| Crystal | Symmetry | Theory | Remark | Enthalpy of formation [eV atom⁻¹] |
|---|---|---|---|---|
| Ti2MoGeSi5 | C2 | r2SCAN+SOC | - | -0.46 |
| NbSi$_{3}$C$_{3}$Sn | Pm | LDA | doubtful: it includes the strain energy of another functional's geometry | 0.45 |
| ordered GdP$_{0.75}$Sb$_{0.25}$ | Cmmm | r2SCAN | - | -1.63 |
| Pt2CuZn | Pmm2 | SevenNet-0 (machine-learned potential) | - | -0.25 |
| Zr4GaC2S | P-6m2 | PBEsol | - | -1.16 |
| Zn$_{6}$HgCdS$_{8}$ | P3m1 | r2SCAN | - | -0.85 |
| Ga$_{5}$IrLa | P4/mmm | PBEsol | - | -0.56 |
| V$_{10}$ScZr | C2/m | r2SCAN+SOC | - | 0.18 |
| Pb$_{2}$Si$_{3}$ | C2/m | r2SCAN+rVV10 | - | 0.32 |
| Ti3NbC2N2 | Cmmm | r2SCAN-L | - | -1.35 |
| ZnCaGe | F$\bar{4}$3m | MS1 | - | -0.31 |
| NiPrSi$_{2}$ | Amm2 | PBEsol | - | -0.43 |